{"formula": "pristine Ru(0001)", "case": "full inhibitor layer of imidazole (bound by imidazole → C3H3N2* + ½ H2), 1.57 nm² cell, 4.4 molecules per nm²", "xc": "r2SCAN+rVV10", "remark": "this form may be reached only by further steps", "maximum opening diameter after the weakest-bound molecule is lost [Å]": 3.0, "fraction of surface area covered by the molecules' vdW spheres": 0.97, "diameter of the largest opening between the molecules [Å]": 0.8, "⟨z_top⟩ of the adsorbed molecules relative to the surface [Å]": 3.5}
{"formula": "bare TaN(100) (cubic, distorted)", "case": "full inhibitor layer of aniline (bound by aniline → C6H6N* + ½ H2), 1.54 nm² cell, 3.9 molecules per nm²", "xc": "r2SCAN+rVV10", "remark": "its electronic state is in doubt", "maximum opening diameter after the weakest-bound molecule is lost [Å]": 2.9, "fraction of surface area covered by the molecules' vdW spheres": 0.91, "diameter of the largest opening between the molecules [Å]": 1.7, "⟨z_top⟩ of the adsorbed molecules relative to the surface [Å]": 5.5}